Calculations on an O vacancy with 2 N in place of 2 O beside it near the interface of amorphous Al2O3 on β-Ga2O3(-201) (1.1 Å into the amorphous Al2O3 from interface 1) with HSE (remark: one site in one model; shallow levels aren't counted; involves a charge at which two N have bonded as N2 or its anion; the defect moves or rebonds away from this site; includes a wider rearrangement of the stack; a more oxidized form may be more stable) yield a favored defect charge state with the Fermi level at EV of β-Ga₂O₃ of 4 e and an equilibrium charge state for EF at EC of β-Ga₂O₃ of 0.00 e.
Calculations on Al(acac)I2 on the Al-terminated NiAl(100) surface (acac: acetylacetonate) with optB88-vdW//rev-vdW-DF2 (remark: the same calculation in rev-vdW-DF2 missed its lab check) yield an adsorption energy, with more negative values meaning stronger binding of -3.88 eV and a formation energy with Al(s), CH₄(g), H₂O(g), HI(g) and H₂(g) as reference species of -2.87 eV.
Calculations on a Ni-for-Sb substitution in α-antimony telluride with HSE (remark: a charge may not be stable; a further charge may be stable; this method missed its lab check) yield a lowest stable charge state q of -2 e.
Calculations on the transfer of one chlorine atom from IrCl(CO)₃* to the surface, leaving Ir(CO)₃*, on IrAl(110) (Al/Ir-terminated, 3.9 preadsorbed C₂H₅/nm²) (in-plane cell area 1.02 nm²) with harmonic transition-state theory on RPBE//rev-vdW-DF2 (remark: the saddle has no imaginary mode on a rigid slab; may be too fast, as any rise to the separated fragments isn't counted) yield a log10 of the forward rate constant in s⁻¹ at 200 °C of 10.0, a log10 of the forward rate constant in s⁻¹ at 300 °C of 10.5 and a log10 of the forward rate constant in s⁻¹ at 400 °C of 10.8.
With r2SCAN+rVV10, we obtain for a free-standing (001) film of 6 cation layers cut from polar orthorhombic (Pca21) HfO2 (polar axis c, 1×2 cell, with 2 × (OH⁻ added on the positive face and H⁺ added on the negative face), doped with 1 Be for Hf and 1 O vacancy per 52 Å² cell, dopants in the middle layers) (remark: not checked against measurements; sensitive to the arrangement of H; the k-mesh can miss a band edge) an ionisation energy at the polarisation's negative face of 7.16 eV, an EA of the positively polarized surface of 2.36 eV, an EA (negative polar face) of 3.00 eV and a calculated Eg (counting any surface states) of 4.17 eV.
With r2SCAN-D4/SMD//B3LYP-D4, we obtain for the aqueous oxidation of the Ge-Ge bond of GeH2(GeH3)-GeH3 (a cluster model of germanium) by H2O2 (6 further explicit waters, etchant at 1 mol/L, one-step oxidation) (remark: this method missed its lab check; another saddle is lower in this method; ωB97M-V's barriers for Ge and SiGe are far above those from measured etch rates) a ΔG‡(25 °C, largest rise from reactants or any earlier minimum) of 135.5 kJ mol⁻¹ and a log10 of the Eyring rate constant per bond (s⁻¹) at 25 °C and 1 M etchant of -10.9.
With TASK, we obtain for an O vacancy with Mg in place of Hf beside it near the interface of amorphous HfO2 on amorphous SiO2 (1.2 Å deep in a-HfO₂, measured from interface 1) (remark: one site in one model; shallow levels aren't counted; a nearby site is lower; a lower state of another sort isn't counted) a stable charge state q at EF = EV (amorphous HfO₂) of 0.00 e and a stable charge q with the Fermi energy at the amorphous HfO₂ conduction-band edge of -2 e.
With RPBE//rev-vdW-DF2, we obtain for the reaction Ni(CH2CHCH2)(Cp)* → Ni(cyclo[CCHCHCHCH])(CH2CHCH2)* + H* on Ni-terminated δ-Ni2Si(100) (axes b < a < c) precovered with 5.7 CH3 per nm² (in-plane cell area 1.05 nm²) (remark: the layer rearranges into a higher form than its reference, and a lower one may exist; the barrier may be too low, as DFT didn't follow the whole path; any barrier to entering the layer is left out) an apparent activation energy relative to the gas-phase reactant of 1.51 eV.
Calculations on the etch step (*O)2SiF2 + HF(g) → (*O)SiF3 + *OH (HF breaking the Si-O back bond; once the site has reacted with 2 HF) on α-quartz SiO₂(0001) with a bare, siloxane-reconstructed surface (simulation cell of 1.44 nm²) with r2SCAN+rVV10 (remark: not checked against measurements) yield an energy of adsorption before reaction (negative = favourable) of -0.28 eV, an energy of the product state with respect to the non-interacting reactants of -0.41 eV and a reaction energy from separated reactants to product at the most favorable site found of -0.61 eV.
Calculations on an N atom (bonded to 2 C and Zr; N-C 1.45 Å, N-Zr 2.11 Å) of intact adsorbed ZrCp(NMe2)3 on Ir(111), with a quarter layer of O in fcc hollows (2×2) (coverage 0.98 per nm²) with RPBE ΔSCF on r2SCAN+rVV10 geometries (remark: not checked against measurements; the hole is probably overscreened in this small cell; a charge-transfer final state, so the main line may lie higher) yield a core-level N 1s binding-energy shift (relative to N bonded to 2 C and Zr in gaseous ZrCp(NMe2)3, a mean over 3 such atoms, after adding the adsorbate-free surface's work function) of 0.07 eV.
Calculations on an In atom (bonded to 6 O at 2.15 to 2.38 Å) in amorphous indium zinc oxide with an atomic In:Zn ratio of 1:2 (defect-free, melt-quenched sample 4) with LAK on r2SCAN geometries (remark: such values missed their lab check, which had only other elements; a learned potential made the glass) yield a quadrupole coupling constant C_Q of ¹¹⁵In of -103 MHz.
Calculations on an O atom (neighbours In at 2.05 Å (which has 5 O), In at 2.09 Å (6 O), In at 2.19 Å (6 O); 2.94 Å from the defect) at an O vacancy (charge 0; the missing O was bonded to 1 In, 2 Ga and 1 Zn; nearest metals Ga at 1.6 Å, Ga at 1.6 Å, In at 2.2 Å, Zn at 2.4 Å and In at 3.7 Å) in a-InGaZnO (In:Ga:Zn = 2:1:1) (broadening width 1 eV, energies corrected to reproduce the experimental peak in ZnO) with LAK with a full core hole on r2SCAN geometries (remark: such values missed their lab check; a learned potential made the glass) yield an onset energy of the oxygen K-edge NEXAFS spectrum at the 0.25 Mb level of 530.89 eV, an E_centroid (O K-edge XAS, 528–548 eV) of 538.15 eV, a 1st peak energy in O K-XANES (of 2 peaks) of 533.1 eV and an O K-edge XAS peak position (peak 2 of 2) of 538.3 eV.
With r²SCAN, we obtain for C at a vacancy of Pd near Pd on Al's site in Pd2Al3 (space group P-3m1) (replacing one 2d Al atom) (remark: not checked against measurements; a lower pair with a displaced host atom isn't counted) a formation energy relative to the most stable C site in the extreme Pd-rich limit, where a native defect has zero formation energy of 1.01 eV, a formation energy relative to the most stable C site in the extreme Al-rich limit, where a native defect has zero formation energy of 2.67 eV and a formation energy relative to the most stable C site, at the midpoint of the chemical potential range of 1.79 eV.
With HSE, we obtain for a Si-for-In substitution neighboring a H interstitial in ZB indium phosphide (charge +1, spin 1/2, about C3v symmetry, nucleus: P with 4 In at 2.55 to 2.56 Å, 8.67 Å from the atom with the most spin, mean of 3 alike) (remark: this charge is never the stable one; the isotropic part lacks core polarization) a smallest-magnitude principal value of the ³¹P hyperfine tensor of 22.3 MHz, a ³¹P hyperfine parameter Ayy (principal value of intermediate magnitude) of 22.7 MHz and a ³¹P HFC Azz (principal value of largest magnitude) of 36.2 MHz.
Calculations on Sb at the (10-12)[1-210] symmetric tilt grain boundary in hcp Ru (substituting for Ru 3.4 Å from the boundary plane, one solute atom per 0.69 nm²) with r²SCAN (remark: this method missed its lab check) yield a segregation energy ΔE_seg from a bulk Ru substitutional site (negative if bound) of -0.09 eV.
Calculations on Bi diffusion via vacancies in zirconium (space group P6₃/mmc) (substitutional on the Zr site, paired with V_Zr) with r²SCAN (remark: not checked against measurements) yield a barrier to migration parallel to the (001) plane of 0.79 eV, an upper limit on the migration energy for diffusion in all three dimensions of 1.05 eV, an E_saddle,max (solute hops) − E_min (solute–vacancy pair) of 0.79 eV and a solute–vacancy binding energy (positive = attractive) of 0.32 eV.
With HSE, we obtain for In on Hf's site next to Zr on Hf's site in monoclinic HfO2 (space group P21/c) (charge 0, spin 1/2, about C1 symmetry, nucleus: O with 3 Hf at 2.09 to 2.15 Å and 1 O at 2.33 Å, 2.33 Å from the atom with the most spin) a Fermi contact hyperfine coupling a_iso of ¹⁷O of -46.3 MHz, an anisotropic ¹⁷O hyperfine coupling constant b (A∥ = a + 2b) of -48.7 MHz, a ¹⁷O quadrupole coupling constant of -4.52 MHz, an asymmetry parameter η of 0.31, an atomic spin population (Voronoi partitioning) of 0.296 electrons and an integrated s spin density inside the atomic PAW sphere of 0.008 electrons.
With HSE06 ΔSCF on r2SCAN geometries, we obtain for amorphous indium zinc oxide with an atomic In:Zn ratio of 5:1 (pristine structure) (remark: such values missed their lab check; a learned potential made the glass) a change in the average core-level binding-energy difference O 1s minus Zn 2p from crystalline ZnO, maximum among 7 quenched samples of -0.34 eV and a 1σ spread of the change in the mean binding energy difference (O 1s − Zn 2p) across 7 quenched samples of 0.08 eV.
Calculations on a Cl atom (bonded to Si; one of 2 alike) of intact adsorbed SiCl4 on hydroxylated anatase TiO₂(001) surface (4.7 terminal OH/nm²) (θ = 0.78 nm⁻²) with r2SCAN on r2SCAN+rVV10 geometries (remark: the real surface's full reconstruction is left out) yield a Q_Bader of Cl (ground state) of -0.72 e, a Bader charge of Cl with the core hole (hole charge included) of 0.03 e, an adsorbate Bader electron gain in the core-hole state (overstates charge transfer) of 0.17 and a CLS_max − CLS_min for Cl 2p3/2 over like atoms (initial state) of 0.11 eV.
With PBEsol on r2SCAN+rVV10 geometries, we obtain for the 8-formula-unit perovskite BaZrO₃ cell containing 1 N and 1 F in place of O atoms (most stable configuration found, relaxed to zero stress, Pmm2, apc ≤ bpc ≤ cpc) (remark: not checked against measurements; its symmetry isn't settled) a mean Z*aa(Ba) of 2.73 e, an average Born dynamical charge of Ba along b of 2.75 e, an average dynamical effective charge of barium in the c direction of 2.75 e, a mean Z*aa(Zr) of 6.00 e, an average Born dynamical charge of Zr along b of 6.00 e and an average dynamical effective charge of zirconium in the c direction of 5.86 e.
With collision-limit rate theory on PW6B95-D3(BJ)//ωB97X-D3(BJ), we obtain for the gas-phase reaction Hf(NH₂)₃Cl + NH₃ → Hf(NH₂)₄ + HCl (remark: the same calculation in ωB97M-V missed its lab check on rates; no saddle was found, and the real rate may be far lower) a common logarithm of an upper bound on the second-order rate coefficient in cm³ molecule⁻¹ s⁻¹ at 100 °C in the infinite-pressure limit of -25.0, a common logarithm of an upper bound on the second-order rate coefficient in cm³ molecule⁻¹ s⁻¹ at 200 °C in the infinite-pressure limit of -21.6, a common logarithm of an upper bound on the second-order rate coefficient in cm³ molecule⁻¹ s⁻¹ at 300 °C in the infinite-pressure limit of -19.3 and a common logarithm of an upper bound on the second-order rate coefficient in cm³ molecule⁻¹ s⁻¹ at 400 °C in the infinite-pressure limit of -17.7.
With ωB97M-V/C-PCM//B3LYP-D4, we obtain for the aqueous cleavage of the Si-O bond of Si-OH at a corner of the cage Si4O6, whose other corners bear H (a cluster model of SiO2) by water (helped by H3PO4) (explicit solvation by 3 further H2O, 1 mol dm⁻³ etchant, by an associative mechanism) (remark: this method missed its lab check; a structure keeps a stray imaginary mode) a ΔG‡(25 °C, largest rise from reactants or any earlier minimum) of 66.6 kJ mol⁻¹ and a log10 of the Eyring rate constant per bond (s⁻¹) at 25 °C and 1 M etchant of 1.1.
With RPBE//rev-vdW-DF2, we obtain for Al(N(CH3)2)3 adsorbed on Al-terminated D023-ZrAl3(110) (remark: the same calculation in rev-vdW-DF2 missed its lab check) an adsorption energy, with more negative values meaning stronger binding of -1.16 eV and an E_form using solid Al and CH₄, NH₃ and H₂ gases as references of 5.30 eV.
Calculations on polar Pca2₁ HfO₂ with cation-site fractions of 6.25% La and 6.25% Nb ((001) film, -2% biaxial strain, Hf₂₈La₂Nb₂O₆₄ SQS cell, homogeneous polarization switching via Pbcm with O crossing the cation planes) with r2SCAN+rVV10 yield an anion switching displacement relative to the cations (mean) of 0.700 Å and an effective charge of an anion over its travel of -1.97 e.
With HSE, we obtain for a near-interface O_i at the Al₀.₂₅Ga₀.₇₅N(0001)/Al₂O₃ interface (5.9 Å into the Al0.25Ga0.75N from interface 1, the Ga face, (0001), of Al0.25Ga0.75N against Al2O3, bonded to 1 Al + 3 Ga at charge +2, bonded to 1 Al + 2 Ga at charge -2) (remark: one site in one model; a metastable level; this method missed its lab check) a 0/-1 CTL relative to the Al₀.₂₅Ga₀.₇₅N VBM of 3.54 eV, a trap level (0/-1) below EC of Al₀.₂₅Ga₀.₇₅N of 0.18 eV, a (0/-1) charge transition level above the VBM of amorphous Al₂O₃ of 3.74 eV and an EC − Et (0/-1, a-Al₂O₃) of 1.70 eV.
Calculations on an O atom (bonded to 2 In and 1 Ga; 3.00 Å from the defect) at an O vacancy holding two H (charge 0; as two H on metals; the missing O was bonded to 2 In and 2 Ga; nearest metals Ga at 2.2 Å, In at 2.3 Å, In at 2.4 Å, Ga at 2.5 Å and In at 3.4 Å) in amorphous In-Ga-Zn oxide (In:Ga:Zn = 2:3:1) with r²SCAN (remark: not checked against measurements; a learned potential made the glass; with the core hole its sign may differ) yield an O 1s binding energy shift in the initial-state approximation, relative to the O mean in the pristine film of -0.05 eV and an initial-state O 1s core-level shift (CLS) from the same atom's binding energy in the pristine structure of -0.03 eV.
Calculations on the surface step SiH₃N(CH₃)₂* → N(CH₃)₂* + SiH₃* on Si-terminated tetragonal WSi₂(112) with a preadsorbed F coverage of 14.5 nm⁻² (in-plane cell area 1.24 nm²) with rev-vdW-DF2 (remark: the layer has a lower arrangement that the search missed; the barrier may be too high, as the path starts above the reactants' lowest state; the surface itself rearranges; the layer rearranges into a higher form than its reference, and a lower one may exist; may include a further rebuilding of the surface) yield a r(N···Si) of the scissile bond in the transition structure of 2.47 Å, a TS imaginary mode frequency with a frozen slab (absolute value) of 127 cm^-1, a net Bader charge of the adsorbate at the transition state of -0.20 e and a ZPE correction to Ea,fwd of -0.10 eV.
Calculations on the reaction AsH2C(CH3)3(g) + CH3* → AsHC(CH3)3* + CH4(g) (exchange with a surface group; the molecule's H atom bonds to the surface group's C atom, and the rest of the molecule stays on the surface) at a surface Ga atom at the trench's edge on otherwise adsorbate-free β2(2×4) GaAs(001) (As-H at a neighbouring site, 2.55 nm² periodic surface cell) with transition-state theory on ωB97M-V//r2SCAN+rVV10 (remark: not checked against measurements) yield a log10(k/s⁻¹) from the adsorbed state at 400 °C of -0.8, a log10(k/s⁻¹) from the adsorbed state at 550 °C of 1.6 and a log10(k/s⁻¹) from the adsorbed state at 700 °C of 3.3.
Calculations on thermal ALD of ZrSi₂ on Si-terminated ZrSi₂(021) (axes c < a < b) from ZrCl₄, then Si₃H₈ (doses: 10 Pa for 2 s then 100 Pa for 10 s, with 5 s purges) with a mean-field microkinetic model on optB88-vdW//rev-vdW-DF2 (worse than guessing on published processes) (remark: this model missed its lab check; some by-products' volatility is assumed; self-limited growth) yield a net Si gain per ALD cycle at a substrate temperature of 400 °C of 0.33 atoms/nm² and a net Zr gain per ALD cycle at a substrate temperature of 400 °C of 0.17 atoms/nm².
With HISS, we obtain for oxygen vacancy near the a-ZrO₂/a-Al₂O₃ interface (0.1 Å deep in a-Al₂O₃, measured from interface 1) (remark: one site in one model; one charge is only metastable; the glass itself may hold the carrier; the defect moves or rebonds away from this site; a nearby site is lower; a lower state of another sort isn't counted; the same calculation in HSE06 missed its lab check) a (+1/0) charge transition level above the VBM of amorphous ZrO₂ of 6.20 eV.
With r2SCAN with a full core hole, we obtain for an O atom (neighbours Ga at 1.87 Å (which has 4 O), Ga at 1.97 Å (4 O), In at 2.27 Å (5 O), In at 2.47 Å (6 O); 1.48 Å from the defect) at an O vacancy (charge +2; the missing O was bonded to 3 Ga; nearest metals Ga at 1.6 Å, Ga at 2.0 Å, Ga at 2.1 Å, In at 2.9 Å and Ga at 3.6 Å) in amorphous indium gallium oxide with an atomic In:Ga ratio of 1:5 (broadening width 1 eV, energies corrected to reproduce the experimental peak in ZnO) (remark: not checked against measurements; a learned potential made the glass) an O K-edge absorption intensity at the top of peak 1 of 3 (as a cross section) of 1.71 Mb, an O K-edge XANES peak height (absolute cross section, 2nd of 3 peaks) of 0.68 Mb and an oxygen K-edge X-ray absorption cross section at peak 3 of 3 of 0.59 Mb.
Calculations on the RhF₆ adsorbate on the RhAl(110) slab with mixed Al–Rh termination and a pre-existing F adlayer of 9.9 atoms/nm² (in-plane cell area 1.01 nm²) with RPBE//rev-vdW-DF2 (remark: the same calculation in rev-vdW-DF2 missed its lab check on clean surfaces; the surface itself rearranges; the layer rearranges into a lower form than its reference; an adsorbed state may be short-lived; it may split as it lands; the layer has a lower arrangement that the search missed; the search may have missed a lower arrangement of the layer; may include a further rebuilding of the surface) yield an adsorption energy, with more negative values meaning stronger binding of -4.94 eV.